First-principles data

At the PET-OMat-S+D3(BJ) (machine-learned potential) level, tetragonal Fe4Ti2SiGe (space group P4/nmm) (2/2 SL) shows an incompressibility of 236 GPa.
According to DFT-PBEsol, hexagonal Pu2Ir3Rh3B4 (space group P6/mmm) (1/1 SL) has an incompressibility of 251 GPa.
According to DFT-r2SCAN, Ir2SiGeP2 (space group Pm) (1 + 1 superlattice) has an incompressibility of 194 GPa.
At the DFT-HSE06 level, AlB2-type YB2 (space group P6/mmm) shows an incompressibility of 172 GPa.
According to DFT-PBEsol, rhombohedral ZnSiO3 (space group R3c) has an incompressibility of 248 GPa. Measurements on ZnSiO3 (ilmenite) find a bulk modulus of 216 GPa (K' assumed 4, static compression XRD).
According to PET-MAD-S 1.6 (machine-learned potential), orthorhombic HfNbSi (space group Ima2) has an incompressibility of 148 GPa.
According to PET-OMat-S (machine-learned potential), Mg4RhNi2Ag (space group R-3m) has an incompressibility of 87 GPa.
At the DFT-PBEsol level, cubic ordered Zr0.5Ti0.5Co2 (space group F-43m) shows an incompressibility of 219 GPa.
According to MACE-MPA-0 (machine-learned potential), orthorhombic Sr2Y2CuAgSeSTe4 (space group Amm2) (1/1 SL) has an incompressibility of 39 GPa.
According to SevenNet-0 (machine-learned potential), orthorhombic NiGe2 (space group Pnnm) has an incompressibility of 114 GPa.
According to DFT-HSE06, cubic LiIr2Si (space group Fm-3m) has an incompressibility of 262 GPa.
At the DFT-r2SCAN level, Rb2Zn2AsP (space group P-6m2) (1 + 1 superlattice) shows an incompressibility of 38 GPa.
According to DFT-PBEsol, monoclinic Li2Se2AsPS2 (space group Pm) (1/1 SL) has an incompressibility of 37 GPa.
At the MACE-MPA-0 (machine-learned potential) level, rhombohedral Mg2CoCd3 (space group R-3m) shows an incompressibility of 64 GPa.
At the PET-MAD-S 1.6 (machine-learned potential) level, monoclinic ordered Nb2Se1.5S1.5 (space group Pm) (1/1 SL) shows an incompressibility of 76 GPa.
At the DFT-PBEsol level, Li3AgH4S4 (space group P2) shows an incompressibility of 25 GPa.